Calculated properties

DFT-r2SCAN predicts that Pd6Y3Gd7 [P-62m] has a ΔEf of -0.62 eV/atom.
G0W0 with spin-orbit coupling gives rhombohedral KIO3 a calculated band-gap energy of 4.50 eV. In the lab, KIO3 (P1) shows an optical gap of 4.02 eV (single crystal, 298 K, optical absorption edge).